Simulation summary

BaAg2MgV2O8 in P-3, barium-site potassium, in equilibrium with the phases into which the crystal would decompose by r2SCAN with HSE06 band edges (remark: further charges may be stable) -> formation energy with Fermi level in mid gap -0.23 eV
rhombohedral YOF in R-3m, yttrium-site hafnium, in the growth that favours it most by r2SCAN with HSE06 band edges -> formation energy with Fermi level in mid gap -0.80 eV
V2O3(SeO3)2 in P2_1/c, vanadium-site silicon, site 4e at 0.04 0.17 0.43, in the growth that favours it most by r2SCAN+rVV10 with HSE06 band edges (remark: further charges may be stable) -> formation energy with Fermi level in mid gap 2.54 eV
CuHg2AlS4 in I-4, Mn on Cu's site, in the growth that favours it most by r2SCAN with HSE06 band edges (remark: further charges may be stable) -> formation energy with Fermi level in mid gap -0.10 eV
Hf2ON2 in P1, hafnium-site niobium, site 1a at 0.51 0.0 0.49, in the growth that favours it most by r2SCAN with HSE06 band edges -> formation energy with Fermi level in mid gap 0.13 eV
Gd2S3-type Y2O3 in Pnma, Ca on Y's site, site 4c at 0.18 0.25 0.2, in the growth that favours it most by r2SCAN with HSE06 band edges -> formation energy with Fermi level in mid gap -0.02 eV
CuNb13O33 in C2/m, Nb on Cu's site, in the growth that favours it most by r2SCAN with HSE06 band edges (remark: further charges may be stable; By its imaginary polar vibration the perfect crystal would distort at 0 K, and these numbers are for the undistorted form) -> formation energy with Fermi level in mid gap 3.14 eV
langasite-type La3Ga5SnO14, gallium-site magnesium, site 3f at 0.76 0 0.5, in the growth that favours it most by r2SCAN with HSE06 band edges (remark: By its imaginary polar vibration the perfect crystal would distort at 0 K, and these numbers are for the undistorted form) -> formation energy with Fermi level in mid gap 1.10 eV